{"compound": "SnBa₃O₄", "system": "2D sheet, -1% uniaxial strain along a shortest lattice vector", "method": "PBEsol", "remark": "doubtful", "E_vac − E_CBM [eV]": 2.97}
{"compound": "V₅CaBa₄O₁₅", "space_group": "P4/m, No. 83", "method": "r2SCAN", "largest on-site spin moment [μB]": 1.240}
{"compound": "Zn₇HgS₆Te₂", "space_group": "P3m1, No. 156", "method": "Stillinger-Weber (force field)", "lowest zone-centre optic mode frequency (negative when imaginary) [1/cm]": 26.73}
{"compound": "MoTi₃N₂", "space_group": "Imm2, No. 44", "system": "-1% biaxial strain in the (100) plane", "method": "PBEsol", "remark": "doubtful: the average over energy may be far from the value at the Fermi level itself, and can even change the other way", "average DOS within approximately ±0.2 eV of the Fermi level [states/eV per atom]": 0.669}